{"compound": "amorphous SiBCN with 8% H (modelled as Si28B24N54C8H10)", "system": "reaction Si-C + HF → Si-F + H-C of one molecule with one Si-C bond, at one 1.9 Å bond picked as typical, with the attacked Si bonded to 3 N and 1 C, and the leaving C to 2 B and 2 Si at angles of 99°, 107° and 119° to the bond, in the product", "method": "r²SCAN+rVV10", "remark": "the glass is a bond-switching model; other bonds change too; the molecule splits at another bond first", "Bader charge on Si at the site of attack [e]": 3.13, "Bader charge on the leaving C atom [e]": -1.98, "Bader charge of the fluorine from the molecule [e]": -0.88, "Bader effective charge of the H atom that undergoes transfer [e]": 0.03}
{"compound": "bare (010) surface of NiSi (space group Pnma, b < a and b < c)", "system": "C atom (in C2H6ClSi; bonded to 3 H and Si; one of 2 alike) of reacted SiMe2Cl2 (split into C2H6ClSi (on Ni and Si) and Cl (on Si)), coverage 0.89 per nm²", "method": "r²SCAN on r²SCAN+rVV10 geometries", "remark": "the thin slab distorts; the surface is metastable, as it has a lower form; other products may be lower", "Bader charge on C in the ground state [e]": -0.78, "Bader charge of C with the core hole (hole charge included) [e]": -1.43, "adsorbate Bader electron gain in the core-hole state (overstates charge transfer)": 0.70}
{"compound": "a free-standing (100) film of 10 cation layers cut from brookite (Pbca) TiO2", "system": "indexed on a 9.2 × 5.4 × 5.1 Å cell, bare", "method": "r²SCAN+rVV10", "remark": "not checked against measurements", "interlayer separation Δz between cation planes 1 and 2 (plane 1 at the surface, two-face average) [angstrom]": 2.284, "interlayer separation Δz between cation planes 2 and 3 (plane 1 at the surface, two-face average) [angstrom]": 2.218, "interlayer separation Δz between cation planes 3 and 4 (plane 1 at the surface, two-face average) [angstrom]": 2.353, "interlayer separation Δz between cation planes 4 and 5 (plane 1 at the surface, two-face average) [angstrom]": 2.217, "interlayer separation Δz between cation planes 5 and 6 (plane 1 at the surface, two-face average) [angstrom]": 2.361}
{"compound": "an O vacancy with added 2 F near the interface of orthorhombic Hf0.5Zr0.5O2(100) on amorphous SiO2", "system": "0.3 Å into the orthorhombic Hf0.5Zr0.5O2 from interface 1", "method": "DFT (r2SCAN)", "remark": "one site in one model; not checked against measurements", "binding energy (positive if bound) relative to 2 separate atoms of interstitial F 5.9 Å into the amorphous SiO2 (Fermi level at mid-gap of orthorhombic Hf0.5Zr0.5O2) [eV]": 4.48, "binding energy (positive if bound) relative to 2 separate atoms of interstitial F 5.9 Å into the amorphous SiO2 (Fermi level at the CBM of orthorhombic Hf0.5Zr0.5O2) [eV]": 1.20}
{"compound": "m-HfO₂", "system": "rhenium on the hafnium site, net spin 1 μB at charge -4 and 0 μB at charge -5", "method": "HISS", "remark": "an unsure charge correction; such values missed their lab check", "vertical absorption energy for exciting an electron from the defect at charge -5 to the conduction band [eV]": 1.52}
{"compound": "gas-phase dissociation BCl3(thf)⁻ (rearranged) → BCl3⁻ + THF", "system": "thf: tetrahydrofuran", "method": "ωB97M-V//ωB97X-D3(BJ)", "remark": "not checked against measurements", "dissociation energy at 0 K [eV]": 1.91}
{"compound": "ZnInGaO₄", "space_group": "R3m", "system": "hafnium on the indium site, ordered model, charge +1, no free-carrier scattering, 1e20 defects/cm³, averaged over directions", "method": "r²SCAN + T-matrix and Boltzmann transport", "remark": "this method missed its lab check on dopants that give free carriers; the defect's scattering is probably a little low; the real, disordered material conducts heat much less well", "κph at T = 200 K [W/m-K]": 36.3, "κph at T = 400 K [W/m-K]": 15.6, "κph at T = 600 K [W/m-K]": 10.0}
{"compound": "the gas-phase reaction AsH2(iPr) → AsH2 + iPr", "method": "PBE0-D3(BJ)", "d(As-C) to the leaving ligand in the reactant [angstrom]": 1.986, "total Wiberg-Mayer bond order to the leaving ligand": 0.96, "relaxed bond force constant k_relaxed for the bond that dissociates [N/m]": 221, "QTAIM charge of the leaving ligand in the reactant [e]": -0.22, "electronic dissociation energy with fragments kept at their geometries in the reactant [kJ/mol]": 283}